Formula & Space group & Method & E$_{f}$ [eV atom⁻¹] \\
\hline
FeCoPtAu$_{5}$ & #25 & PET-OMat-S (machine-learned potential) & 0.11 \\